Calculated properties

1. TaNbP2 [Pc], (010) surface, 4.7 Å film: PBEsol work function Φ 4.74 eV
2. M'-yttrium tantalate, (010) surface, 10.8 Å thick: PBE electron affinity χ 3.27 eV
3. TeSe [C2]: PBEsol+D3(BJ) (remark: doubtful: it relaxed to a cell whose proportions differ from the given one's by over 8%) ΔE_f -0.02 eV/atom
4. ZnHgTi2O4Cl4, ultrathin sheet: HSE06 calculated bandgap energy 3.33 eV
5. ScGa2In3N6 [C2/m]: PET-OMAD-S+D3(BJ) (machine-learned potential) average volume per atom 11.1 Å^3/atom
6. hexagonal sodium antimonide, (0001) surface, 9.5 Å thick: HSE06@PBE calculated direct gap E_g,dir 1.110 eV; vs measured: Na3Sb (hexagonal, Na3As type, P63/mmc): band gap 1.1 eV (n-type)
7. ScAl3C3 [P63/mmc], neutral Al vacancy (3-fold site), 42 atoms per supercell: PBEsol (remark: doubtful: the moment doesn't fit the electron count, so bands are partly filled on this k-mesh) calculated energy of the lowest unoccupied state relative to the highest occupied state 0.000 eV
8. Bi5SbTe9, neutral Te vacancy (site 5 of 9) in a sheet, 30 atoms per supercell: PBEsol electron affinity χ 4.33 eV